DFT results

vdW-DF2 predicts that the (10-10) surface plane of Ir2B3 (P6_3/mmc) (5.4 Å film) has a WF of 5.43 eV.